## bare molybdenum(110) versus amorphous SiO₂, OH coverage 4.1 nm⁻², initial uptake of Mo(CO)6 after the inhibitor 1-octanethiol (100 Pa; a full layer wherever it stays), precursor at 10 Pa
transition-state theory on rev-vdW-DF2//r2SCAN+rVV10 (no better than guessing on published processes) results
remark: this method missed its lab check on sticking probabilities; first steps on ideal surfaces, not a film's selectivity; one patch of a glass that a learned potential made; the slab has a lower form; this approach missed its lab check on selectivity; uptake on Mo(110) is rough
log10 of the uptake rate on Mo(110) over that on SiO2 (150 °C): -33.8
log10 of the uptake rate on Mo(110) over that on SiO2 (250 °C): -27.9
log10 of the uptake rate on Mo(110) over that on SiO2 (350 °C): -24.0